Simulation summary

When the (10-11) surface of BaCaBiBr in R-3m (4.5 Å film) is calculated with HISS, the electron affinity (EA) is 2.6 eV.
When BiGaO3(001) in P2_1/c (slab thickness = 3.8 Å) is calculated with vdW-DF-C09, the electron affinity (EA) is 2.5 eV.
When a 2D sheet of WMoSSe3 in P2_1/m (4L) is calculated with HSE06+D3, the electron affinity (EA) is 3.6 eV.
When CsAcS2(11-20) in R3m (slab thickness = 4.4 Å) is calculated with r2SCAN+rVV10, the electron affinity (EA) is 1.6 eV.
When In4GaPSb4(010) in Cm (slab thickness = 4.5 Å) is calculated with DFT (PBEsol), the electron affinity (EA) is 3.8 eV.
When β-sodium metagallate(010) (slab thickness = 7.2 Å) is calculated with DFT (r2SCAN), the electron affinity (EA) is 3.0 eV.
We ran DFT (LDA) on CsLiPbSe2(010) in C2/m (slab thickness = 9.0 Å) and found that its electron affinity (EA) is 1.6 eV.
We ran SG4 on Pb3SeTe2(010) in Pmmn (slab thickness = 9.5 Å) and found that its electron affinity (EA) is 3.7 eV.
We ran hybrid DFT (HSE06) on CaTiN2(100) in Pmmn (slab thickness = 3.6 Å) and found that its electron affinity (EA) is 1.4 eV.
We ran DFT (PBEsol) on Ba2AgSbO6(100) in I4/m (slab thickness = 8.4 Å) and found that its electron affinity (EA) is 5.5 eV.
We ran HSEsol on NaAuC2(110) in P4/mmm (slab thickness = 13.1 Å) and found that its electron affinity (EA) is 3.9 eV.
We ran DFT (r2SCAN) on the (010) surface of CaLaAgTe3 in P21/m (6.5 Å film) and found that its electron affinity (EA) is 3.8 eV.
We ran DFT (PBEsol) on Cu2CdSiS3Se(010) in Cm (slab thickness = 15.5 Å) and found that its electron affinity (EA) is 4.3 eV.
When FrCuO(100) in Cmcm (slab thickness = 15.2 Å) is calculated with DFT (PBEsol), the electron affinity (EA) is 1.8 eV.
When BaRhBiO6(11-20) in P312 (slab thickness = 10.8 Å) is calculated with DFT (LDA), the electron affinity (EA) is 6.0 eV.
When AlZrTaO6(100) in P4_2nm (slab thickness = 4.7 Å) is calculated with r2SCAN+D3(BJ)-ATM, the electron affinity (EA) is 3.7 eV.